First-principles data

HSE06 on r2SCAN geometries gives an O atom (bonded to 2 Ga and 1 Zn; 2.78 Å from the defect) at an O vacancy holding one H (charge +1; as H on metal; the missing O was bonded to 1 Ga and 3 Zn; nearest metals Ga at 1.8 Å, Zn at 2.1 Å, Zn at 2.3 Å, Zn at 2.8 Å and Zn at 2.9 Å) in non-crystalline InGaZnO₄ formed by cooling at 270 kelvin per picosecond (remark: such values missed their lab check; a learned potential made the glass) a quadrupole coupling C_Q of ¹⁷O of 4.65 MHz.